otherwise H-terminated Si(110), band of the Si-H stretch of SiH3 bonded to Si (2 modes per cell) at the reacting site after the step Si2H6(g) → Si2H5* + H* (at two bonded surface atoms (bare Si and bare Ge)), A_cell = 1.3 nm²
functional: rev-vdW-DF2
remark: the product may have lower forms
harmonic band position averaged over modes with intensities as weights: 2137 cm⁻¹

atomic N adsorbed on hydroxylated α-Al2O3(1-102), with 4.1 terminal OH and 4.1 bridging OH per nm², surface concentration 0.82E14 cm-2
functional: HSE06-D3//r2SCAN+rVV10
remark: not checked against measurements; at best metastable, as a reacted form is lower in r2SCAN+rVV10; a bond of the surface opens
adsorption energy E_ads (negative = exothermic): -1.17 eV
adsorption energy referenced to half a gas-phase N₂ molecule: 3.73 eV

periclase (MgO), vanadium dopant on a magnesium site, spin state with total moment 0 μB for defect charge +3 and 1 μB for defect charge +2
functional: HSE06
(3+/2+) triple donor level above the valence band: 0.44 eV
(3+/2+) triple donor level below the conduction band: 6.10 eV

wurtzite AlN, carbon dopant on a nitrogen site next to a zinc dopant on an aluminum site, charge 0, atom: Al with 3 N at 1.87 to 1.92 Å and 1 C at 1.94 Å, 1.9 Å from the defect
functional: PBEsol ΔSCF on r2SCAN geometries
remark: such values missed their lab check, which had only other elements; the ground state's spin is unsure
Al 2p binding energy shift with respect to the pristine bulk: -0.46 eV